First-principles data

orthorhombic diruthenium trisilicide (1 0 0), top layer a half layer of Si, then Si and Ru and, on the other side, top layer a half layer of Si, then Si and 2 Ru | r2SCAN | averaged surface energy E$_{surf}$: 2.30 J m-2 | mean surface stress (f$_{xx}$ + f$_{yy}$)/2 (tension positive): 1.2 N/m
YHfRu2 in P4/mmm, (100) surface, ending in YHf over 2 Ru and, on the other side, ending in 2 Ru over YHf | r2SCAN | averaged surface energy E$_{surf}$: 2.52 J m-2 | mean surface stress (f$_{xx}$ + f$_{yy}$)/2 (tension positive): 0.7 N/m